Q: What does r2SCAN with half a core hole give for the mean spectrum of 8 random O atoms in amorphous InGaZnO4 of low density (4.75 g/cm³) (defect-free, quenched sample 6, 1 eV broadening, energy scale calibrated to ZnO's measured peak) (remark: such values missed their lab check; a learned potential made the glass)?
A: The O K-edge absorption onset at a cross section of 0.25 Mb is 531.49 eV, the centre of gravity of the oxygen K-edge X-ray absorption spectrum over 528–548 eV is 538.71 eV, the O K-edge NEXAFS peak position (1st of 2) is 533.9 eV and the absorption peak position E_peak at the O K edge (peak 2 of 2) is 538.8 eV.

Q: What does r2SCAN with half a core hole give for an O atom (neighbours Ga at 2.02 Å (which has 4 O), In at 2.10 Å (5 O), Ga at 2.20 Å (5 O), In at 2.23 Å (5 O); 2.4 Å from the defect) at an O vacancy (charge 0; the missing O was bonded to 3 In and 1 Ga; nearest metals Ga at 1.8 Å, In at 2.0 Å, In at 2.0 Å, In at 2.8 Å and In at 3.6 Å) in indium gallium oxide (amorphous, 1 In per 2 Ga) (1 eV broadening, energies calibrated against the measured ZnO peak) (remark: such values missed their lab check; a learned potential made the glass)?
A: The O K-edge absorption onset at a cross section of 0.25 Mb is 531.39 eV, the centre of gravity of the oxygen K-edge X-ray absorption spectrum over 528–548 eV is 538.30 eV, the O K-edge NEXAFS peak position (1st of 3) is 533.6 eV, the absorption peak position E_peak at the O K edge (peak 2 of 3) is 540.5 eV and the O K-edge XANES peak position (peak 3 of 3) is 543.9 eV.

Q: What does r2SCAN with a full core hole give for an O atom (neighbours Ga at 1.85 Å (which has 4 O), Ga at 2.00 Å (6 O), Zn at 2.04 Å (4 O), Zn at 2.18 Å (3 O); 2.87 Å from the defect) at an O vacancy (charge 0; the missing O was bonded to 1 Ga and 2 Zn; nearest metals Zn at 1.4 Å, Ga at 1.7 Å, Zn at 1.9 Å, Ga at 3.1 Å and Ga at 3.4 Å) in gallium zinc oxide (amorphous, 1 Ga per 1 Zn) (1 eV broadening, energies calibrated against the measured ZnO peak) (remark: such values missed their lab check; a learned potential made the glass)?
A: The O K-edge absorption onset at a cross section of 0.25 Mb is 532.59 eV, the centre of gravity of the oxygen K-edge X-ray absorption spectrum over 528–548 eV is 538.53 eV, the O K-edge NEXAFS peak position (1st of 2) is 534.9 eV and the absorption peak position E_peak at the O K edge (peak 2 of 2) is 540.3 eV.

Q: What does r2SCAN with a full core hole give for an O atom (neighbours Ga at 1.87 Å (which has 4 O), Zn at 1.96 Å (4 O), Zn at 1.99 Å (4 O), Ga at 2.21 Å (5 O)) in gallium zinc oxide (amorphous, 1 Ga per 5 Zn) (defect-free, melt-quenched sample 6, broadened by 1 eV, energy scale aligned to the experimental peak of ZnO) (remark: such values missed their lab check; a learned potential made the glass)?
A: The O K-edge absorption onset at a cross section of 0.25 Mb is 532.41 eV, the centre of gravity of the oxygen K-edge X-ray absorption spectrum over 528–548 eV is 538.60 eV, the O K-edge NEXAFS peak position (1st of 3) is 535.7 eV, the absorption peak position E_peak at the O K edge (peak 2 of 3) is 540.7 eV and the O K-edge XANES peak position (peak 3 of 3) is 546.4 eV.

Task: estimate the LAK with a full core hole on r2SCAN geometries result for an O atom (neighbours In at 2.03 Å (which has 6 O), In at 2.09 Å (5 O), In at 2.16 Å (6 O)) in indium gallium oxide (amorphous, 3 In per 1 Ga) (defect-free, melt-quenched sample 7, broadened by 1 eV, energy scale aligned to the experimental peak of ZnO) (remark: such values missed their lab check; a learned potential made the glass).
Answer: O K-edge absorption onset at a cross section of 0.25 Mb 531.18 eV, centre of gravity of the oxygen K-edge X-ray absorption spectrum over 528–548 eV 538.02 eV, O K-edge NEXAFS peak position (1st of 3) 533.1 eV, absorption peak position E_peak at the O K edge (peak 2 of 3) 537.9 eV and O K-edge XANES peak position (peak 3 of 3) 542.6 eV

Task: estimate the r2SCAN with a full core hole result for an O atom (neighbours Ga at 1.87 Å (which has 4 O), Zn at 1.96 Å (4 O), Zn at 2.03 Å (4 O), Zn at 2.12 Å (4 O); 2.69 Å from the defect) at an O vacancy (charge +2; the missing O was bonded to 1 Ga and 2 Zn; nearest metals Zn at 2.3 Å, Zn at 2.6 Å, Ga at 2.9 Å, Zn at 3.1 Å and Zn at 3.1 Å) in gallium zinc oxide (amorphous, 1 Ga per 2 Zn) (1 eV broadening, energies calibrated against the measured ZnO peak) (remark: such values missed their lab check; a learned potential made the glass).
Answer: O K-edge absorption onset at a cross section of 0.25 Mb 532.78 eV, centre of gravity of the oxygen K-edge X-ray absorption spectrum over 528–548 eV 538.43 eV, O K-edge NEXAFS peak position (1st of 2) 535.9 eV and absorption peak position E_peak at the O K edge (peak 2 of 2) 543.9 eV

Task: estimate the LAK with a full core hole on r2SCAN geometries result for an O atom (neighbours Ga at 1.86 Å (which has 4 O), In at 2.09 Å (5 O), In at 2.12 Å (6 O)) in indium gallium oxide (amorphous, 1 In per 1 Ga) (defect-free, melt-quenched sample 8, broadened by 1 eV, energy scale aligned to the experimental peak of ZnO) (remark: such values missed their lab check; a learned potential made the glass).
Answer: O K-edge absorption onset at a cross section of 0.25 Mb 532.07 eV, centre of gravity of the oxygen K-edge X-ray absorption spectrum over 528–548 eV 538.59 eV, O K-edge NEXAFS peak position (1st of 4) 533.8 eV, absorption peak position E_peak at the O K edge (peak 2 of 4) 538.1 eV, O K-edge XANES peak position (peak 3 of 4) 543.2 eV and location of the 4th of 4 maxima in the O K-edge absorption cross-section 547.3 eV

Q: What does r2SCAN with half a core hole give for an O atom (neighbours In at 2.07 Å (which has 5 O), In at 2.07 Å (5 O), In at 2.14 Å (5 O)) in indium zinc oxide (amorphous, 5 In per 1 Zn) (defect-free, melt-quenched sample 2, broadened by 1 eV, energy scale aligned to the experimental peak of ZnO) (remark: such values missed their lab check; a learned potential made the glass)?
A: The O K-edge absorption onset at a cross section of 0.25 Mb is 531.31 eV, the centre of gravity of the oxygen K-edge X-ray absorption spectrum over 528–548 eV is 538.32 eV, the O K-edge NEXAFS peak position (1st of 3) is 533.5 eV, the absorption peak position E_peak at the O K edge (peak 2 of 3) is 537.9 eV and the O K-edge XANES peak position (peak 3 of 3) is 542.9 eV.

Task: estimate the r2SCAN with half a core hole result for the mean spectrum of 8 random O atoms in amorphous InGaZnO_x (In/Ga/Zn molar ratio 1/3/2) (defect-free, melt-quenched sample 7, broadened by 1 eV, energy scale aligned to the experimental peak of ZnO) (remark: such values missed their lab check; a learned potential made the glass).
Answer: O K-edge absorption onset at a cross section of 0.25 Mb 532.57 eV, centre of gravity of the oxygen K-edge X-ray absorption spectrum over 528–548 eV 539.18 eV, O K-edge NEXAFS peak position (1st of 2) 535.2 eV and absorption peak position E_peak at the O K edge (peak 2 of 2) 538.0 eV

Q: What does r2SCAN with half a core hole give for an O atom (neighbours Ga at 1.86 Å (which has 5 O), Ga at 1.89 Å (5 O), Ga at 1.91 Å (4 O)) in indium gallium oxide (amorphous, 1 In per 5 Ga) (defect-free, melt-quenched sample 6, broadened by 1 eV, energy scale aligned to the experimental peak of ZnO) (remark: such values missed their lab check; a learned potential made the glass)?
A: The O K-edge absorption onset at a cross section of 0.25 Mb is 533.01 eV, the centre of gravity of the oxygen K-edge X-ray absorption spectrum over 528–548 eV is 539.16 eV, the O K-edge NEXAFS peak position (1st of 3) is 535.3 eV, the absorption peak position E_peak at the O K edge (peak 2 of 3) is 540.0 eV and the O K-edge XANES peak position (peak 3 of 3) is 544.8 eV.

Task: estimate the r2SCAN with a full core hole result for an O atom (neighbours Ga at 1.86 Å (which has 4 O), Ga at 1.93 Å (5 O), In at 2.28 Å (6 O), In at 2.37 Å (6 O)) in amorphous In-Ga-Zn oxide (In:Ga:Zn = 3:2:1) (defect-free, quenched sample 8, 1 eV broadening, energy scale calibrated to ZnO's measured peak) (remark: such values missed their lab check; a learned potential made the glass).
Answer: O K-edge absorption onset at a cross section of 0.25 Mb 532.73 eV, centre of gravity of the oxygen K-edge X-ray absorption spectrum over 528–548 eV 538.56 eV, O K-edge NEXAFS peak position (1st of 2) 534.5 eV and absorption peak position E_peak at the O K edge (peak 2 of 2) 536.5 eV

Q: What does r2SCAN with a full core hole give for an O atom (neighbours Ga at 1.84 Å (which has 4 O), Zn at 1.98 Å (4 O), Zn at 2.09 Å (4 O), Zn at 2.16 Å (4 O)) in amorphous In-Ga-Zn oxide (In:Ga:Zn = 1:4:1) (defect-free, quenched sample 8, 1 eV broadening, energy scale calibrated to ZnO's measured peak) (remark: such values missed their lab check; a learned potential made the glass)?
A: The O K-edge absorption onset at a cross section of 0.25 Mb is 532.42 eV, the centre of gravity of the oxygen K-edge X-ray absorption spectrum over 528–548 eV is 538.40 eV, the O K-edge NEXAFS peak position (1st of 3) is 535.1 eV, the absorption peak position E_peak at the O K edge (peak 2 of 3) is 537.9 eV and the O K-edge XANES peak position (peak 3 of 3) is 545.4 eV.